DFT results

1. Mg3Zn3S2Te3Se in Cm, +2% uniaxial strain along [010]: DFT-PBEsol E_strain 1.747 meV atom⁻¹, σ (uniaxial, tension positive) 1.066 GPa
2. wurtzite cadmium selenide, -2.25% [11-20] uniaxial strain: DFT-PBEsol E_strain 2.022 meV atom⁻¹, σ (uniaxial, tension positive) -0.979 GPa
3. LaH2I in R-3m, +3% shear deformation between [11-20] and [1-100]: rVV10 E_strain 2.069 meV atom⁻¹, shear stress 1.052 GPa
4. B3N2P in Imm2, -0.5% biaxial strain in the (100) plane: DFT-PBEsol E_strain 0.931 meV atom⁻¹, average in-plane stress (σ_xx + σ_yy)/2 (tensile > 0) -3.784 GPa
5. GaAl3P2Bi2 in R3m, -0.75% biaxial strain in the (0001) plane: r2SCAN+SOC E_strain 1.188 meV atom⁻¹, average in-plane stress (σ_xx + σ_yy)/2 (tensile > 0) -0.991 GPa
6. CdZnMg2Te4 in Pm, biaxially strained by +2.4% in the (001) plane: DFT (r2SCAN) E_strain 7.615 meV atom⁻¹, average in-plane stress (σ_xx + σ_yy)/2 (tensile > 0) 1.531 GPa
7. CuIrHf in Cmcm, biaxially strained by +0.8% in the (010) plane: PET-OMat-S (machine-learned potential) E_strain 1.649 meV atom⁻¹, average in-plane stress (σ_xx + σ_yy)/2 (tensile > 0) 1.950 GPa
8. cubic CsCdCl3 in Pm-3m, +4.5% biaxial strain in the (001) plane, other dimensions held: SevenNet-0+D3(BJ) (machine-learned potential) E_strain 25.63 meV atom⁻¹, average in-plane stress (σ_xx + σ_yy)/2 (tensile > 0) 2.757 GPa